Simulation summary

When Ta substituting for W (site 2 of 3) in W3MoO12 (space group P4) (1 in 6) is calculated with PBEsol, the lattice constant a is 5.348 Å, the lattice constant c is 7.862 Å and the mean distance from the doped site to its 5 nearest neighbours is 1.929 Å.